| Formula | Space group | Case | Functional | Remark | Result |
|---|---|---|---|---|---|
| a shorted capacitor of polar (Pca21) Hf0.5Zr0.5O2 (001) between Hf(0001) electrodes | - | 8 cation planes thick, ordered alloy, hcp Hf strained to fit the film, abrupt single-domain model, polarization counted from cubic fluorite | HSE06 band edges on the r2SCAN+rVV10 line-up | this method missed its lab check; the electrode is strained by up to 5.1% | electron barrier Φ<sub>e</sub> at the interface with negative bound polarization charge 1.40 eV; electron SBH at the interface on the head side of the polarization vector 1.79 eV; φ<sub>Bp</sub> at the interface where P points from the electrode into the film 4.38 eV; hole Schottky barrier height with polarization pointing toward the interface 3.99 eV |
| methylated a-SiO<sub>2</sub> (SiOCH model) with 2.8 Si-CH<sub>3</sub> and 1.4 OH per nm² | - | reaction O-H* + AsH3 → O-AsH2* + H2, 1.45 nm² surface unit cell, gas-phase pressure of 10 Pa | transition-state theory on ωB97M-V//r2SCAN+rVV10 | r2SCAN+rVV10 missed its lab check on sticking probabilities; one patch of a glass that a learned potential made; the slab may have a lower form | log10 of the net rate per site in s⁻¹ at 150 °C, ignoring competing reactions -27.9; log10 of the net rate per site in s⁻¹ at 250 °C, ignoring competing reactions -22.4; log10 of the net rate per site in s⁻¹ at 350 °C, ignoring competing reactions -18.7; log10 of the net rate per site in s⁻¹ at 450 °C, ignoring competing reactions -15.9 |
| amorphous In-Ga-Zn-O (In:Ga:Zn = 3:1:2) | - | O atom (bonded to 2 In, 1 Ga and 1 Zn; 3.63 Å from the defect) at interstitial H (charge -1; as a hydroxyl; nearest metals Ga at 2.4 Å, In at 2.6 Å, Zn at 2.7 Å, In at 2.7 Å and In at 2.9 Å) | HSE06 on r2SCAN geometries | such values missed their lab check; a learned potential made the glass; metals trap two of the electrons, and in HSE06 such forms are almost never as stable as charge +1; includes a lasting rearrangement of the glass | ¹⁷O NMR quadrupolar coupling parameter C_Q -2.22 MHz |
| self-trapped holes (a peroxide at charge +2) in amorphous In-Zn oxide (In:Zn = 5:1) | - | on atoms within a few Å of an O site at the top of the valence band, originally bonded to Zn at 1.97 Å, Zn at 1.99 Å, In at 2.11 Å, In at 2.28 Å | HSE06 | a learned potential made the glass; not checked against measurements, and a related check on crystals missed; one site in one model | (2+/0) level's depth below the conduction band minimum 0.94 eV; (2+/0) level relative to the valence band maximum 0.82 eV |
| MgO | Fm-3m, #225 | Co<sub>Mg</sub> center, q = +1, defect density 1×10²⁰ cm⁻³, without phonon-carrier scattering | PBEsol (partly with r2SCAN force constants) + T-matrix and Boltzmann transport | the same calculation in r2SCAN missed its lab check on dopants that give free carriers; the defect's scattering is probably a little low | phonon thermal conductivity at 200 K 70.6 W/(m·K); phonon thermal conductivity at 400 K 34.6 W/(m·K); phonon thermal conductivity at 600 K 22.3 W/(m·K) |
| unsupported 6-cation-layer Hf<sub>0.5</sub>Zr<sub>0.5</sub>O<sub>2</sub> (001) slab cleaved from the centrosymmetric orthorhombic Pbcn phase | - | indices in the a, b, c = 5.0, 5.7, 5.2 Å setting, Hf/Zr alternating plane by plane, after adsorption of 2 H<sub>2</sub>O per side per 28 Å² cell | HSE06 on r2SCAN+rVV10 geometries | the same calculation in r2SCAN+rVV10 missed its lab check | E<sub>surf</sub> (mean of both faces, relative to the crystal and free H2O at 0 K) -0.14 J/m2; average adsorption energy E<sub>ads</sub> per H<sub>2</sub>O molecule, referenced to the clean slab (negative if favourable) -1.516 eV |
| (2×2)-O_fcc/Ir(111) at θ_O = 0.25 | - | O atom (bonded to O, and to 2 Ir of the surface) of intact adsorbed O3, adsorbed at an areal density of 0.98/nm² | r2SCAN+rVV10 | at best metastable, as a reacted form is lower | bond distance R(O–O) 1.38 Å; minimum O–Ir bond distance to the substrate 2.15 Å; largest O(adsorbate)–Ir(surface) bond distance 2.16 Å; perpendicular height above the outermost heavy atom of the adsorbate-free substrate 0.6 Å |
| I* + H<sub>2</sub>O* → OH* + HI* on Al-terminated Al<sub>3</sub>Ta(110) | - | - | rev-vdW-DF2 | not checked against measurements | ΔE<sub>rxn</sub> (species adsorbed separately) 0.53 eV |
| TiN | Fm-3m, #225 | one F atom captured by the Ti monovacancy | r2SCAN+rVV10 on rescaled r2SCAN geometries | not checked against measurements | common logarithm of the vacancy content per matrix atom that puts half of the F in F–vacancy complexes at 100 °C -28.6; common logarithm of the vacancy content per matrix atom that puts half of the F in F–vacancy complexes at 400 °C -16.4; common logarithm of the vacancy content per matrix atom that puts half of the F in F–vacancy complexes at 800 °C -10.8 |
| α-Al<sub>2</sub>O<sub>3</sub> | R-3c, #167 | Ir<sub>Al</sub> center, total spin moment of 1 μB in the -1 charge state and 2 μB in the -2 charge state | HSE06 + one-dimensional multiphonon theory | one charge is never the lowest (negative U); the spin is unsure; the carrier changes its orbital on the way; other routes probably dominate; such values missed their lab check badly, and real capture can be far faster | direct nonradiative multiphonon electron capture cross section at T = 300 K, initial charge state -1 1.4e-22 cm²; direct nonradiative multiphonon electron capture cross section at T = 150 K, initial charge state -1 1.4e-23 cm²; direct nonradiative multiphonon electron capture cross section at T = 450 K, initial charge state -1 4.8e-22 cm²; nonradiative electron capture coefficient at 300 K, direct multiphonon emission, for a center initially in charge state -1 2.6e-15 cm³/s; apparent activation energy for thermally activated electron capture, from σ<sub>n</sub>(T) near 300 K, capture at charge -1 0.08 eV |
| an O vacancy near the interface of amorphous Al2O3 on amorphous InGaZn4O7 | - | 6.7 Å into the amorphous InGaZn4O7 from interface 2, total charge +2, reaction: H in the O vacancy + H on a nearby anion → the vacancy + H2 | r2SCAN | one path at one site in one model; may include a change elsewhere in the stack; not checked against measurements | E<sub>a</sub>,fwd 1.56 eV; E<sub>TS</sub> − E<sub>FS</sub> 0.75 eV; energy of reaction (final minus initial state) 0.82 eV |
| gaseous SeMe(SMe) | - | name: (methanethiolato)(methyl)selenium | binary-encounter-Bethe (BEB) theory on Hartree-Fock orbitals with an ωB97M-V threshold | not checked against measurements | total EI cross section (10 eV) 0.455 Å²; total EI cross section (12 eV) 1.40 Å²; total EI cross section (15 eV) 3.12 Å²; total EI cross section (20 eV) 6.25 Å²; total EI cross section (30 eV) 10.4 Å²; total EI cross section (50 eV) 13.5 Å² |
| (100)-oriented Si substrate (2×1, every dimer atom bonded to one H) relative to an amorphous SiO<sub>2</sub> substrate (4.1 OH/nm²) | - | initial uptake of TiBr4 with no inhibitor, precursor supplied at 10 Pa | transition-state theory on r2SCAN+rVV10 (no better than guessing on published processes) | this method missed its lab check on sticking probabilities; first steps on ideal surfaces, not a film's selectivity; one patch of a glass that a learned potential made; the limits are for a further step that takes 1 s or no time; the reference surface relaxed to a lower form; the slab has a lower form; this approach missed its lab check on selectivity; uptake on SiO2 is rough | log10 relative uptake rate (H-terminated Si vs. SiO<sub>2</sub>, 250 °C, lower limit) -14.5; log10 relative uptake rate (H-terminated Si vs. SiO<sub>2</sub>, 400 °C, lower limit) -11.2; log10 relative uptake rate (H-terminated Si vs. SiO<sub>2</sub>, 550 °C, lower limit) -9.1; upper bound on log10 of the ratio of the uptake rate on H-terminated Si to that on SiO<sub>2</sub> at 250 °C -9.1; upper bound on log10 of the ratio of the uptake rate on H-terminated Si to that on SiO<sub>2</sub> at 400 °C -7.0; upper bound on log10 of the ratio of the uptake rate on H-terminated Si to that on SiO<sub>2</sub> at 550 °C -5.6 |
| wurtzite GaN | P63mc | interstitial Ru, net spin 1 μB at charge +1 and 0 μB at charge 0, in a metastable form at charge +1 | r2SCAN | one charge is never the lowest (negative U); the spin is unsure; such values missed their lab check | photoluminescence linewidth at 0 K for recombination of a valence-band hole with the defect in charge state 0 0.38 eV |
| unsupported (010) nanosheet comprising 8 cationic layers of m-HfO<sub>2</sub> (P21/c) | - | zero adsorbate coverage | one-shot HSE06 on r2SCAN+rVV10 orbitals and geometries | not checked against measurements; the k-mesh can miss a band edge | electron affinity E<sub>vac</sub> − E<sub>C</sub> (bulk E<sub>C</sub>, avg. of both faces) 3.24 eV |
| HN(CH3)2 adsorbed on Hf/N-terminated HfN(100) | - | - | rev-vdW-DF2 | this method missed its lab check; the program warned about an electronic state | adsorption energy E<sub>ads</sub> (negative = bound) -1.21 eV; formation energy relative to CH<sub>4</sub>(g), NH<sub>3</sub>(g) and H<sub>2</sub>(g) 0.68 eV |
| zinc-blende BAs | - | F<sub>i</sub> center, μ<sub>i</sub> = μ<sub>i</sub>(pure element) for every species | HSE06 | a lower state may be missing; not checked against measurements | formation energy with the Fermi level at midgap 1.08 eV; stable charge state q at midgap E<sub>F</sub> 0.00 e; defect formation energy of the +1 charge state for E<sub>F</sub> at the valence band edge 0.31 eV; defect formation energy of the 0 charge state for E<sub>F</sub> at the valence band edge 1.08 eV; defect formation energy of the -1 charge state for E<sub>F</sub> at the valence band edge 2.14 eV |
| Cu<sub>2</sub>O(100) with a bridging OH density of 5.6 nm⁻², as a model of the native oxide on Cu | - | MoO2Br2 adsorbed, slab cell with a surface area of 1.43 nm² | transition-state theory on optB88-vdW//r2SCAN+rVV10 | not checked against measurements; an electron probably moves on adsorption; its electronic state is in doubt | activation energy for molecular desorption from the Arrhenius equation at 250 °C 0.99 eV; lg(k<sub>des</sub>/s⁻¹), molecular desorption, T = 150 °C 5.9; lg(k<sub>des</sub>/s⁻¹), molecular desorption, T = 250 °C 8.2; lg(k<sub>des</sub>/s⁻¹), molecular desorption, T = 350 °C 9.7; lg(k<sub>des</sub>/s⁻¹), molecular desorption, T = 450 °C 10.7 |
| gas-phase reaction Ga(NEtMe)3 + NH3 → Ga(NH2)(NEtMe)2 + HNEtMe | - | - | transition-state theory on ωB97M-V//PBE0-D3(BJ) | not checked against measurements; the saddle lies below the separated products; the reactants first form a complex; the barrier from the reactants' complex may be much higher | log10(k′/s⁻¹), with k′ the pseudo-first-order rate constant at 100 Pa co-reactant and 200 °C 2.2; log10(k′/s⁻¹), with k′ the pseudo-first-order rate constant at 100 Pa co-reactant and 300 °C 2.1; log10(k′/s⁻¹), with k′ the pseudo-first-order rate constant at 100 Pa co-reactant and 400 °C 2.1 |
| Si–O bond-breaking reaction with two HF in aqueous etching of SiO<sub>2</sub>, modeled by the SiF<sub>3</sub>-OSiH<sub>3</sub> cluster | - | 3 more waters included explicitly, 1 mol dm⁻³ etchant with its components already associated, proceeds associatively, not by the lowest path found | LC-ωPBE-D3(BJ)/SMD//B3LYP-D4 | this method missed its lab check | free energy of activation ΔG<sub>act</sub> (25 °C, max. rise from reactants or any prior minimum) 39.8 kJ/mol |
| cleavage of hydrogen from surface-bound C<sub>2</sub>H<sub>6</sub>, with C<sub>2</sub>H<sub>5</sub> and H both staying adsorbed, on θ-CuAl<sub>2</sub>(001) terminated by aluminum | - | - | harmonic transition-state theory on rev-vdW-DF2 | this method missed its lab check on barriers | log10 of the forward rate constant in s⁻¹ at 200 °C -1.8; log10 of the forward rate constant in s⁻¹ at 300 °C 0.4; log10 of the forward rate constant in s⁻¹ at 400 °C 2.0; log10 of the reverse rate coefficient in s⁻¹ per surface site at 300 °C, for unit coverages of the reacting species 3.1; log10 of the reactive uptake coefficient per gas-surface collision at T = 300 °C -11.6 |
| lutetium-doped wurtzite AlN (50% of cation sites) | - | zero stress, one Al<sub>24</sub>Lu<sub>24</sub>N<sub>48</sub> special quasirandom structure (SQS) | LDA | the same calculation in HSE06 missed its lab check | computed E<sub>g</sub> (counting any defect levels) 2.69 eV |
| 4H-SiC | - | S<sub>Si</sub> center, 4H phase, q = 0, Si lattice site with 4 Si–C distances of 1.88–1.89 Å | r2SCAN | such values missed their lab check | initial-state ΔE<sub>B</sub>(Si 2p), defective minus perfect crystal, for a single atom 3.3 Å from the defect centre (lower signed value of 2 site types there) -0.68 eV; Si 2p BE(defective) − BE(pristine), initial state only, 2-atom mean for the higher-valued of 2 kinds of site at 3.3 Å from the defect centre -0.56 eV; C 1s XPS binding energy shift from the pristine host (initial-state approximation, one atom 5.0 Å away from the defect center) -0.37 eV |
| gas-phase ion-pair formation e⁻ + MoO2Cl2(SMe2) → MoO2Cl(SMe2)⁺ + Cl⁻ + e⁻ | - | - | B2GP-PLYP-D3(BJ)//ωB97X-D3(BJ) | not checked against measurements | thermodynamic threshold energy at 0 K 7.04 eV |